formula; symmetry; theory; bulk elastic modulus [GPa]
TaS2; P63/mmc; DFT (r2SCAN); 40
Be4Te3S; P-4m2, no. 115; r²SCAN+rVV10; 68